Q: What does r²SCAN+rVV10 give for a Ga dangling bond back-bonded to three N atoms near the SiO$_2$/GaN(1$\bar{1}$00) interface (0.7 Å into the GaN from interface 2, total charge 0, reaction: Ga• + HF → Ga-F + H) (remark: one path at one site in one model; an end point may not be fully relaxed; not checked against measurements)?
A: The formation energy of the initial state from the neutral dangling bond and gas-phase HF is -0.26 eV, the final-state energy, E$_{FS}$, with the bare neutral dangling bond and HF in the gas phase as the energy zero is 0.49 eV and the reaction energy ΔE$_r$ with non-interacting reactants and non-interacting products is 0.58 eV.